Calculations on CsCl-type ruthenium aluminide (110) (film 8.4 angstroms in thickness) with PBE yield an E<sub>vac</sub> − E<sub>F</sub> of 4.7 eV.
Calculations on a C-for-N substitution in TaNbN<sub>2</sub> in #174 (x_C = 16.7%) with PBEsol yield an electronic density of states near the Fermi level (within about 0.4 eV) of 0.131 states/eV per atom.